{"compound": "cadmium cyanamide (CdCN2)", "space_group": "R-3m", "system": "biaxial ε∥ = -2.4%, (0001) plane", "method": "DFT (PBEsol)", "electron effective mass [mₑ]": 0.71}
{"compound": "MnPt2Ni3", "space_group": "Pmmm", "system": "at a pressure of 12 GPa", "method": "DFT (r2SCAN)", "density of states N(E) averaged over approximately EF ± 0.2 eV [states/eV per atom]": 0.791, "spin polarization P close to the Fermi level [%]": -35.97, "maximum site-projected spin moment [μ_B]": 3.532}
{"compound": "CrCd3", "space_group": "Pm-3m", "method": "MS0", "remark": "not the ground state", "density of states N(E) averaged over approximately EF ± 0.2 eV [states/eV per atom]": 0.435, "⟨vF⟩ [10⁵ m/s]": 8.840, "spin polarization P close to the Fermi level [%]": -3.58, "maximum site-projected spin moment [μ_B]": 3.888}
{"compound": "GdRhGa", "space_group": "Cmcm", "method": "PET-OMat-S (machine-learned potential)", "Debye temperature ΘD from the average sound velocity [K]": 267.5}
{"compound": "MnAlB", "space_group": "C2/m", "method": "PET-OMat-S (machine-learned potential)", "K0 [GPa]": 155}
{"compound": "AgHg2InS4", "space_group": "Cm", "method": "TASK", "electron effective mass [mₑ]": 0.12}
{"compound": "Pd5Ag2S", "space_group": "I4mm", "method": "PET-OMat-S (machine-learned potential)", "elastic constant C44 [GPa]": 26.69, "νH": 0.376}
{"compound": "La2Ir3GaSi4", "space_group": "P-4m2", "system": "at a pressure of 3 GPa", "method": "DFT (r2SCAN)", "a-axis lattice constant [angstrom]": 4.207, "length of lattice vector c [angstrom]": 9.978, "mass density [g/cc]": 9.745, "mean NN distance [angstrom]": 2.582, "distance from lanthanum to the closest atom in its first coordination shell [angstrom]": 3.187, "first-shell La bond distance (max.) [angstrom]": 3.296}
{"compound": "As2SeTe2", "space_group": "R-3m", "method": "rVV10", "remark": "doubtful: the gap is so narrow that the bands may be inverted", "harmonic average of the effective mass of holes over crystal directions [mₑ]": 0.163}
{"compound": "CsAgO2", "space_group": "Cmcm", "method": "evGW0@r2SCAN", "computed smallest direct gap [eV]": 3.939}
{"compound": "TaTiSi4", "space_group": "P2/c", "system": "+1.5% equibiaxial strain in (100), other strain components zero", "method": "DFT (r2SCAN)", "density of states N(E) averaged over approximately EF ± 0.4 eV [states/eV per atom]": 0.286, "E_strained − E_unstrained [meV atom⁻¹]": 8.019, "average in-plane stress (σxx + σyy)/2 (tensile > 0) [GPa]": 5.773}
{"compound": "Sr2OSe", "space_group": "P4/nmm", "method": "LAK", "remark": "doubtful: it includes the strain energy of another functional's geometry", "enthalpy of formation [eV/atom]": -2.58}